| compound | symmetry | functional | computed E_g (direct) [eV] | computed E_gap with SO coupling [eV] |
|---|---|---|---|---|
| triclinic C15H15N5O3Zn | P-1, #2 | HSE | 3.46 | 3.42 |